formula	symmetry	functional	result
HgAg2TlF8	F222	r2SCAN shifted to the HSE06 gap	refractive index na at 589 nm 1.57; n (E ∥ b, λ = 589 nm) 1.52; n (E ∥ c, λ = 589 nm) 1.11
InGaAs2	I-42d	r2SCAN+rVV10 shifted to the HSE06 gap	refractive index at 589 nm (E ⊥ c) 3.84; n (E ∥ c, λ = 589 nm) 3.82
Mn3LiFr2F12	R-3	r2SCAN+U shifted to the HSE06 gap	refractive index at 589 nm (E ⊥ c) 1.59; n (E ∥ c, λ = 589 nm) 1.62
InBiSr2Te5	Cmc2_1	r2SCAN shifted to the HSE06 gap+SOC	refractive index na at 589 nm 3.34; n (E ∥ b, λ = 589 nm) 3.87; n (E ∥ c, λ = 589 nm) 4.08